Simulation summary

compound; space group; theory; remark; formation enthalpy [eV per atom]
2H-NbSe₂; -; HSE06+D3(BJ); doubtful: a label or description may not fit the structure that was computed; -0.95
tetragonal PdNiSi; No. 129; PET-OMat-S (machine-learned potential); -; -0.66
tetragonal Mg₄Ga₂N; No. 141; optB88-vdW; doubtful: it includes the strain energy of another functional's geometry; -0.49
monoclinic ordered GaSbSe₁.₅Te₁.₅; No. 10; r²SCAN; doubtful: it includes the strain energy of another functional's geometry; -0.24
trigonal Cd₂PbS₃; No. 164; r²SCAN; -; -0.69
CoPd7Si2; I4/mmm; MACE-MPA-0 (machine-learned potential); -; -0.39
rhombohedral Ga₃N₂As; No. 155; LDA; doubtful: it includes the strain energy of another functional's geometry; -0.05
Zr2RhNiCu2In2; P-4m2; r²SCAN; -; -0.45
orthorhombic Ti₅Ga₃; No. 65; PET-OMAD-S (machine-learned potential); -; -0.41
hexagonal SrNiPdSi; No. 187; PBEsol; -; -0.59
orthorhombic ordered GeSTe₀.₅Se₀.₅; No. 26; vdW-DF-C09; doubtful: it includes the strain energy of another functional's geometry; -0.21
rhombohedral NiAgAl₅; No. 160; PET-OMat-S (machine-learned potential); -; -0.04
monoclinic Zr₂VS₄Te₂; No. 8; LDA; doubtful: it includes the strain energy of another functional's geometry; -1.15
tetragonal Ni₇AlGe₂; No. 139; BEEF-vdW; -; -0.26
orthorhombic Zr₅Co; No. 65; PET-OMat-S (machine-learned potential); -; -0.06
orthorhombic CuAlSnSe₄; No. 74; HSE06; doubtful: it includes the strain energy of another functional's geometry; -0.61
MgGa2S2Se2; P1; HSE06; -; -0.98
orthorhombic TiTa₂NbO₈; No. 21; r²SCAN; -; -2.93
tetragonal Ru₄Ir₅; No. 139; r2SCAN+rVV10; -; -0.03
trigonal Nb₂Ni₃Si₄; No. 164; MACE-MPA-0 (machine-learned potential); -; -0.28
rhombohedral V₂S₃; No. 167; r²SCAN; -; -1.06
orthorhombic MgCrO₃; No. 63; HSE06; doubtful: it includes the strain energy of another functional's geometry; -2.21
hexagonal Ta₄ZnSnC₂; No. 187; RPA@r2SCAN; -; -0.43
tetragonal ordered Ba₀.₅Ca₀.₅AgTeF; No. 99; PBEsol; -; -1.90